r2SCAN meta-GGA gives aluminum at the coherent Rh(111)//Ru(0001) interphase boundary (solute coverage 1 atom per 0.75 nm², 1:1 coincidence cell, 0° rotation, Ru strained -0.6% and -0.6%) (remark: not checked against measurements; an idealized interface, with no sites tried inside the Ru; the host has moments that may be an artifact; the conductor would break within itself first) a free-surface segregation energy from a substitutional site in bulk Rh (negative if bound) (solute on the Rh fracture surface) of -0.28 eV. r2SCAN on HSE06 geometries predicts that a Hf_Al-Ga_Al pair in theta-alumina (charge 0, spin 1/2, on the Al site with 4 O at a mean 1.77 Å and the Al site with 6 O at a mean 1.93 Å, about C1 symmetry, nucleus: O with 2 Al at 1.77 to 1.83 Å and 1 Hf at 2.03 Å, 2.03 Å from the atom with the most spin) (remark: this charge is never the stable one; in a test radical the isotropic part was over 25% off the all-electron value) has an isotropic ¹⁷O hyperfine coupling a of -32.3 MHz and an axial ¹⁷O hyperfine coupling b (A∥ = a + 2b) of -7.20 MHz. r2SCAN on r2SCAN+rVV10 geometries gives an antipolar Pbca ZrO2 (210) slab in vacuum (8 cation layers) (hkl in the 10.1 × 5.3 × 5.1 Å cell setting, 3 H2O/74 Å² adsorbed on each face) (remark: the same calculation in r2SCAN+rVV10 missed its lab check) a surface energy (mean of both faces, relative to the crystal and free H2O at 0 K) of 0.47 J/m2 and an energy change from the bare film (per H2O taken up, negative if favorable) of -1.791 eV. r2SCAN+rVV10 predicts that a surface O atom (bonded to 2 Hf, and to Cu of the adsorbate; 0.7 Å below the adsorbate-free surface's top heavy atom) beside the adsorbed product of the step O-H* + Cu(hfac)(vtms) → O-Cu(vtms)* + Hhfac (vtms = vinyltrimethylsilane) on hydroxylated m-HfO2(-111) slab with 2.3 singly coordinated and 2.3 bridge-bonded OH groups per nm² of surface (adsorption density 0.76 nm⁻²) (remark: the product may have lower forms) has a shortest bond length O-Hf of 2.03 Å, a longest bond length O-Hf of 2.06 Å and a bond length O-Cu (to the adsorbate) of 1.90 Å. rev-vdW-DF2//r2SCAN+rVV10 gives the reaction Sn(tfac)3* + F* → Sn vacancy + SnF(tfac)3(g) (tfac = trifluoroacetylacetonate) at a top Sn atom (originally bonded to 5 O and 1 F) on SnO2(110) (rutile, fluorinated, F coverage 9.3 nm⁻²) (1.29 nm² surface cell) (remark: not checked against measurements; a state may be metastable; crowded by its periodic images; sensitive to the slab's thickness) a desorption energy of the etch product of 2.55 eV. r2SCAN+rVV10//rev-vdW-DF2 predicts that the reaction N2H4* → 2 NH2* on Ru(0001) precovered with 3.1 Me-amd per nm² (1.59 nm² cell, Me-amd: N,N'-dimethylacetamidinate) (remark: not checked against measurements) has a reaction energy (each species adsorbed separately) of -2.17 eV. r2SCAN meta-GGA gives the point defect Pt_Al in aluminum nitride (spin magnetic moments of 1 and 0 μB in charge states -2 and -3, respectively) (remark: this method missed its lab check) a transition level above valence band (-2/-3) of 3.71 eV and a transition level below conduction band (-2/-3) of 1.20 eV. rev-vdW-DF2 gives CH2OH adsorbed on Rh(111) precovered with 2.5 Me-amd per nm² (1.57 nm² cell, Me-amd: N,N'-dimethylacetamidinate) a shortest bond from adsorbate C to surface Rh of 2.07 Å, a shortest bond from adsorbate O to surface Rh of 2.25 Å, a C-H bond length within the adsorbate of 1.10 Å, a C-O bond length within the adsorbate of 1.45 Å and a O-H bond length within the adsorbate of 0.99 Å.